DFT results

A gain peak (mostly the C-H stretch of CH3 bonded to N; the lower in wavenumber of 2 such) in the infrared difference spectrum (after less before, reacting groups only, field normal to the surface, 20 cm-1 line width) of the step N-H* + Hf(NMe2)4 → N-Hf(NMe2)3* + HNMe2 on β-Si3N4(0001) with NH2 and NH coverages of 6.0 and 6.0 nm⁻² (lateral cell size 1.5 nm²) was studied in r²SCAN+rVV10 (remark: not checked against measurements; the product may have lower forms), where its infrared intensity gained (per cell, as that of one line of the same height) equals 190 km/mol.
A gain peak (mostly the Ge-H stretch of GeH bonded to three Si) in the infrared difference spectrum (after less before, reacting groups only, field normal to the surface, 20 cm-1 line width) of the step PH3(g) → PH2* + H* (at the two atoms of one dimer (bare Si and bare Ge)) on clean Si(001)-2×1 (2.4 nm² cell) was studied in r²SCAN+rVV10 (remark: not checked against measurements; this method's intensities are noisy on Si and Ge, and weak ones by twofold or more; the product may have lower forms), where its infrared intensity gained (per cell, as that of one line of the same height) equals 19 km/mol.
Within r²SCAN+rVV10, a gain peak (mostly the O-H stretch of hydrogen-bonded OH bonded to Si; the higher in wavenumber of 2 such) in the infrared difference spectrum (after less before, reacting groups only, field normal to the surface, 20 cm-1 line width) of the step O-SiH3* + H2O → O-SiH2(OH)* + H2 (earlier: SiH3(NiPr2) binds at O-H and loses NiPr2 as HNiPr2) on (101) surface of α-cristobalite SiO2 with 4.9 Q³ silanols/nm² (lateral cell size 1.6 nm²) (remark: not checked against measurements; the product may have lower forms) is found to have an infrared intensity gained (per cell, as that of one line of the same height) of 66 km/mol.
A gain peak (mostly the O-H stretch of hydrogen-bonded OH bonded to two Hf) in the infrared difference spectrum (after less before, reacting groups only, field normal to the surface, 20 cm-1 line width) of the step O-H* + SiMe3(NMe2) → O-SiMe3* + HNMe2 on (-111) facet of monoclinic HfO2 hydroxylated to 2.3 terminal and 2.3 bridging OH sites per nm² (lateral cell size 1.3 nm²) was studied in r²SCAN+rVV10 (remark: not checked against measurements; the product may have lower forms), where its infrared intensity gained (per cell, as that of one line of the same height) equals 23 km/mol.
A gain peak (mostly the O-H stretch of hydrogen-bonded OH bonded to two Al; the higher in wavenumber of 2 such) in the infrared difference spectrum (after less before, reacting groups only, field normal to the surface, 20 cm-1 line width) of the step O-H* + Hf(OMe)4 → O-Hf(OMe)3* + MeOH on hydroxylated alpha-Al2O3 (0001) carrying 15.3 × 10¹⁴ bridging OH/cm² (lateral cell size 1.4 nm²) was studied in r²SCAN+rVV10 (remark: not checked against measurements; the product may have lower forms), where its infrared intensity gained (per cell, as that of one line of the same height) equals 250 km/mol.
A gain peak (mostly the symmetric C-H stretch of CH3 bonded to Si; the lower in wavenumber of 2 such) in the infrared difference spectrum (after less before, reacting groups only, field normal to the surface, 20 cm-1 line width) of the step O-H* + SiMe3(NMe2) → O-SiMe3* + HNMe2 on hydroxylated bixbyite In2O3(111) slab carrying 3.4 bridge-bonded OH per nm² (lateral cell size 1.8 nm²) was studied in r²SCAN+rVV10 (remark: not checked against measurements; noisy force constants; the product may have lower forms), where its infrared intensity gained (per cell, as that of one line of the same height) equals 1.6 km/mol.
A gain peak (mostly the antisymmetric C-H stretch of CH3 bonded to Si) in the infrared difference spectrum (after less before, reacting groups only, field normal to the surface, 20 cm-1 line width) of the step SiH3CH3(g) → SiH2CH3* + H* (at two bonded surface atoms (bare Ge and bare Ge)) on Ge(110) with adsorbed H covering the rest of the surface (lateral cell size 1.4 nm²) was studied in r²SCAN+rVV10 (remark: not checked against measurements; this method's intensities are noisy on Si and Ge, and weak ones by twofold or more; the product may have lower forms), where its infrared intensity gained (per cell, as that of one line of the same height) equals 3.5 km/mol.
A gain peak (mostly the antisymmetric C-H stretch of CH3 bonded to C) in the infrared difference spectrum (after less before, reacting groups only, field normal to the surface, 20 cm-1 line width) of the step EtSH → SEt* + H* (EtSH dissociates at a bond to H) on clean Ru(0001) (lateral cell size 1.0 nm²) was studied in r²SCAN+rVV10 (remark: not checked against measurements; the product may have lower forms), where its infrared intensity gained (per cell, as that of one line of the same height) equals 7.6 km/mol.